DFT results

tetragonal (P42/nmc) Hf0.25Zr0.75O2 with Sr on 3.12% of the cation sites and compensating vacancies on 1.56% of the O sites, stress-free, one quasi-random Zr24Hf7SrO63 cell by HSE06 (remark: the same calculation in r2SCAN+rVV10 missed its lab check; the tetragonal cell is distorted, and is tetragonal only on average) => average clamped static dielectric constant 55.4, lowest principal static dielectric constant at constant strain 20.9, intermediate principal low-frequency dielectric constant at constant strain, ionic plus electronic 43.6, maximum principal value of the clamped static dielectric tensor (constant strain) 101.7
free-standing HfO2 slab (parent phase: tetragonal P42/nmc, orientation: (110), cation layers: 6), indexing cell 3.6 Å × 3.6 Å × 5.2 Å, O-to-NH substitution density of 2 per 26 Å² per side by HSE06 on r2SCAN+rVV10 geometries (remark: not checked against measurements) => E_rel of the parent crystal (reference: bulk monoclinic P21/c) 154.7 meV per cation
the reaction TiCl3* → TiCl2* + Cl* on Si-terminated C54-TiSi2(111) precovered with 13.2 Si per nm², 1.36 nm² cell by harmonic transition-state theory on rev-vdW-DF2 (remark: this method missed its lab check on clean surfaces' barriers; the surface itself rearranges; an adsorbed state may be short-lived; the search may have missed a lower arrangement of the layer) => base-10 logarithm of the per-site reverse rate constant in s⁻¹ at 300 °C and unit coverages 5.0
Si(110):Cl, reaction SiH2(g) + Cl* → SiH2Cl* (insertion in a surface bond) at a surface Si atom, surface supercell of 1.25 nm² by RPBE//r2SCAN+rVV10 (remark: not checked against measurements; a structure isn't fully relaxed; includes the strain of a crowded layer) => adsorption energy before reaction, E(adsorbed) − E(separated) -0.01 eV, E_rxn (product vs. separated reactants) -2.06 eV
gas-phase reaction Rh(acac)(cod) → Rh(acac) + cod, acac: acetylacetonate, cod: 1,5-cyclooctadiene by RPBE//PBE0-D3(BJ) (remark: not checked against measurements; a ground state's spin is unsure) => reaction enthalpy ΔrH at T = 298 K 300.4 kJ mol⁻¹
one Ag atom on free-standing monolayer 1H-WSe2 with a vacancy of one W and all its six Se neighbours, where it lands, in a periodic sheet of 74 atoms by HSE06+rVV10 on r2SCAN+rVV10 geometries => highest occupied molecular orbital (HOMO) energy with respect to the vacuum on the atom's side of the sheet -5.55 eV, lowest unoccupied molecular orbital (LUMO) energy with respect to the vacuum on the atom's side of the sheet -4.81 eV
W at an Pd site in a-Pd78Cu6Si16, mean across local environments, one per site by PBEsol on r2SCAN geometries (remark: not checked against measurements; a learned potential made the glass) => substitutional defect formation energy (bulk W and bulk Pd reservoirs) 1.15 eV
NaZn4Sb3 (space group No. 194), at the r2SCAN equilibrium geometry by HSE06 + Boltzmann transport with a constant mean free path (remark: the same calculation in r2SCAN missed its lab check; its Fermi surface is small, so slight doping could change this greatly; it has a gap, or nearly one, in some functional, so may be no metal; the mean Hall coefficient's sign depends on the scattering that is assumed; may not be converged; so anisotropic that a polycrystal's value can lie far from the mean) => ordinary RH at 295 K (H ∥ a, low-field limit, negative if electron-like) 335 ×10⁻¹⁰ m³/C, ordinary Hall resistivity per unit field ρH/B at 295 K for weak B along c (negative for electron-like conduction) -589 ×10⁻¹⁰ m³/C, low-field ordinary Hall constant at 295 K, averaged over field directions (positive if hole-like) 26.7 ×10⁻¹⁰ m³/C
amorphous Al2O3 with 7.2 OH per 100 Å² of surface, reaction HfCp2Me2 → Hf(C5H5)2Me* + Me* (HfCp2Me2 = bis(cyclopentadienyl)dimethylhafnium), 1.11 nm² slab cell, gas phase at 10 Pa by transition-state theory on r2SCAN+rVV10 (remark: this method missed its lab check on sticking probabilities; includes a surface proton's move; one patch of a glass that a learned potential made; other bonds change too; the product can fall back, so it assumes a further step that takes 1 s; the slab has a lower form; with estimated vibrations) => log10 of the net rate per site in s⁻¹ at 150 °C, ignoring competing reactions -5.4, log10 of the net rate per site in s⁻¹ at 250 °C, ignoring competing reactions -4.9, log10 of the net rate per site in s⁻¹ at 350 °C, ignoring competing reactions -4.6, log10 of the net rate per site in s⁻¹ at 450 °C, ignoring competing reactions -5.5
gaseous SiFCl2, name: dichlorofluorosilyl radical by PBE0-D3(BJ)//ωB97X-D3(BJ) (remark: not checked against measurements) => vertical ionization potential 9.60 eV, EA_vert 1.71 eV, anion VDE 3.54 eV
gas-phase dissociative ionization e⁻ + YCl3(NHMe2) → YCl2(NHMe2) + Cl⁺ + 2 e⁻ by PBE0-D3(BJ)//ωB97X-D3(BJ) (remark: not checked against measurements) => minimum energy thermochemically required for the reaction at 0 K 18.63 eV
free-standing rutile (P42/mnm) TiO2(100) slab with 6 cation layers, 2 by 2 cell, each surface having taken up 3 H2O for every 54 Å² by r2SCAN+rVV10 (remark: not checked against measurements; these methods wrongly put other TiO2 phases below rutile) => total energy referenced to the bulk P42/mnm rutile phase and isolated H2O molecules (T = 0 K) 13.3 meV per cation
the gas-phase dissociative electron attachment e⁻ + CF3OCHF2 → CF3O⁻ + CHF2, parent molecule: difluoromethyl trifluoromethyl ether by ωB97M-V//ωB97X-D3(BJ) (remark: not checked against measurements) => minimum energy thermochemically required for the reaction at 0 K 0.06 eV
Cu (space group Fm-3m), B-Cl pair (interstitial B and Cl on Cu's site), 108-site supercell, 3.39 Å apart, sharing no host neighbours, B beside 6 Cu by PBEsol on rescaled r2SCAN geometries (remark: not checked against measurements; the lone B has another site of nearly the same energy) => pair binding energy (positive when binding is favorable) 0.109 eV
aqueous half-reaction [CrF2(H2O)4]⁺ + e⁻ ⇌ [CrF2(H2O)3] + H2O by r2SCAN-D4/SMD//B3LYP-D4 with no outer waters and a literature proton hydration energy (remark: the same calculation in ωB97M-V/SMD missed its lab check; the method's mean absolute error on like measurements is 0.26 V) => standard reduction potential vs. SHE -0.96 V
gas-phase ligand exchange Ru(acac)2(CO)2 + Si2H6 → RuH(acac)(CO)2 + CH3C(O)CHC(CH3)OSiH2SiH3, acac: acetylacetonate by r2SCAN-D4//ωB97X-D3(BJ) (remark: not checked against measurements; part of the path wasn't followed, so the barrier may be higher) => enthalpy barrier at 298 K with respect to the free reactants on the singlet potential energy surface 114.8 kJ mol⁻¹